DFT results

With PBEsol, we obtain for Hg5Zn2Te7 (I-4m2, #119) a VRH shear modulus G of 15.95 GPa, a polycrystalline Young's modulus (Hill) of 42.69 GPa, an elastic stiffness constant C11 of 69.38 GPa, an elastic stiffness constant C12 of 25.18 GPa, an elastic stiffness constant C13 of 37.62 GPa and an elastic stiffness constant C33 of 56.17 GPa. Calculations on SrMg2Sn2 (I4/mmm) (+2.4% uniaxial strain along [110], other dimensions held) with HSE06 yield a mean density of states in a window of roughly ±0.2 eV centred on EF of 0.232 states/eV per atom, a strain energy per atom of 3.049 meV per atom and a longitudinal stress in uniaxial tension (+) or compression (−) of 1.399 GPa. Calculations on RbAcTe2 (P6_3/mmc, #194) with HSE06 yield a lowest Γ-point phonon frequency excluding acoustic modes (imaginary reported as negative) of 21.34 cm-1. Calculations on TaMo3Ni2 (Fmm2) with HISS yield a volume of 14 Å³/atom. With r2SCAN, we obtain for HfNb5 (Cmmm) (at 7.5 GPa) a mean density of states in a window of roughly ±0.2 eV centred on EF of 1.322 states/eV per atom. With optB88-vdW, we obtain for BFCl2 (Cmcm, #63) (pressure: 3 GPa) (remark: without LO-TO splitting) an ω_max(Γ) of 1186 cm-1. With B3LYP, we obtain for Si (C2/m) a theoretical minimum direct band gap of 1.763 eV. In experiments on Si (crystalline silicon, Fd-3m), the smallest direct gap is 3.35 eV (E0' transition). With r2SCAN, we obtain for AuBiF4 (I41/amd) (remark: doubtful: two programs disagree under PBEsol) a lowest Γ-point phonon frequency excluding acoustic modes (imaginary reported as negative) of -42.73 cm-1. Calculations on ordered W0.25Mo0.75Se2 (P-6m2, #187) ([11-20] axis strained uniaxially by +0.75%) with rVV10 yield a lowest Γ-point phonon frequency excluding acoustic modes (imaginary reported as negative) of 15.34 cm-1. Calculations on Ag2CdGeTe2Se2 (C2, #5) (biaxially strained by +1.5% in the (100) plane) with PBEsol yield a volume of 28 Å³/atom. With PBEsol, we obtain for B7NAs6 (I-4m2, #119) a formation energy of 0.1 eV per atom. With SCAN, we obtain for Pt2Cu (I4/mmm) a volume of 14 Å³/atom. Calculations on ordered Sn0.25Si0.75 (P-4m2, #115) (pressure: 2 GPa) with HSE12 yield a theoretical minimum direct band gap of 1.216 eV. With HSE06, we obtain for MgGeAs2 (I-42d) (at 1.5 GPa) a lowest Γ-point phonon frequency excluding acoustic modes (imaginary reported as negative) of 72.75 cm-1. With vdW-DF3-opt1, we obtain for ZrMoNbN3 (P3m1, #156) a formation energy of -1.2 eV per atom. With PBEsol, we obtain for VGa2F4 (I4/mmm, #139) an elastic stiffness constant C44 of 14.98 GPa, a maximum local spin moment of 1.622 μB, a Poisson's ratio (Hill) of 0.282, a longitudinal wave speed cL in a polycrystal of 5.282 km/s, an aggregate shear-wave velocity VS of 2.912 km/s and an elastic Debye temperature θD of 376.1 K. With r2SCAN+D3(BJ), we obtain for Ti2SnSe6 (P-3m1, #164) (lattice parameters set to Hf2SnSe6 values) (remark: without LO-TO splitting) an ω_max(Γ) of 265 cm-1. Calculations on BaCaLaNbO6 (Cm) with SG4 yield an ε∞ (isotropic average) of 4.838 and a n_avg (long-wavelength limit, mean over directions) of 2.200. With MACE-MPA-0 (machine-learned potential), we obtain for Ti2TaNbRu4 (P4/mmm, #123) a VRH shear modulus G of 53.50 GPa, a polycrystalline Young's modulus (Hill) of 148.0 GPa, an elastic stiffness constant C11 of 285.1 GPa, an elastic stiffness constant C12 of 162.4 GPa, an elastic stiffness constant C13 of 181.3 GPa and an elastic stiffness constant C33 of 272.8 GPa. With HSEsol, we obtain for AgAl3 (Pmmm, #47) (lattice parameters set to NiAl3 values) a mean density of states in a window of roughly ±0.2 eV centred on EF of 0.252 states/eV per atom and a mean carrier speed at the Fermi energy of 13.60 10⁵ m/s. Calculations on Sc3In3GaN7 (R3m) (-1% biaxial strain in the (0001) plane) with r2SCAN yield a strain component in the direction normal to (0001) of 0.467 %. With HSE06, we obtain for Na3WO3F3 (R3, #146) ([0001] axis strained uniaxially by +2.4%) a theoretical energy band gap of 6.2 eV. Calculations on TaNb2Si6 (C222, #21) with OFR2 yield a mean density of states in a window of roughly ±0.2 eV centred on EF of 0.362 states/eV per atom. Calculations on ordered SrSe2.5S0.5 (P1, #1) with LDA (remark: doubtful: it includes the strain energy of another functional's geometry) yield an alloy formation enthalpy from the Pc parent compounds SrSe3 and SrS3 of 20.71 meV per atom.